{"compound": "bare TiN(100)", "system": "one impact of a neutral 25 eV H atom, incident along the normal, on a line that passes 1.08 Å from N at the top and 1.12 Å from Ti 0.2 Å below the top, slab at 0 K", "method": "r2SCAN molecular dynamics", "remark": "one trajectory, not a mean; leaves out the loss to the electrons, which may be larger", "closest approach d_min of the incident particle to any N atom [angstrom]": 0.54, "closest approach d_min of the incident particle to any Ti atom [angstrom]": 0.81}